Calculated properties

Zn3MnFe8O16 (space group P-4m2, No. 115) by r2SCAN+U => bulk modulus 181 GPa
2H-BaMnO3(10-10) surface (space group P6_3/mmc, No. 194) by r2SCAN => ionization potential 4.22 eV
Cu2GaAlSe4 (space group I-4, No. 82) by HSE06 => calculated band gap 1.79 eV [experiment: CuAl0.5Ga0.5Se2 (alloy): band gap 2.21 eV (single crystal, 10 K, from A exciton series, wavelength-modulated reflectivity)]
ZnAl2(0001) surface (space group P-3m1, No. 164) by r2SCAN (remark: on the Al side of (0001), next to Al) => energy of CO2's fragments side by side in r2SCAN -1.72 eV
Zr3Ge2 (space group P4/mbm, No. 127) by r2SCAN => energy of formation -0.89 eV per atom
LaInO (space group P4/nmm) by r2SCAN => density 6.02 g/cm³, energy above competing phases 74 meV/atom, cohesive energy 5.29 eV/atom, states at Fermi level 0.47 per eV per atom
K2Y2B2P4O16(OH)2 (space group P-1, No. 2) by r2SCAN => energy of formation -2.68 eV per atom
Nb2CBi2 (space group R-3m, No. 166) by r2SCAN => volume 21.5 Å³ per atom
AgIn8As7S32 (space group P1) by r2SCAN+rVV10 => bulk modulus 21 GPa
AgMnF4 (space group P2_1/c, No. 14) by HSE06 (remark: the magnetic order is undecided) => net moment 0.67 μB per atom
AuZnAl (space group F-43m), (111) surface by the study of adsorption in HSE06+D4 (starting from r2SCAN's structures) => adsorption energy of COOH by HSE06+D4 -1.27 eV
Au4In3Sn2Sb (space group P3m1, No. 156) by r2SCAN+rVV10 => volume 23.4 Å³ per atom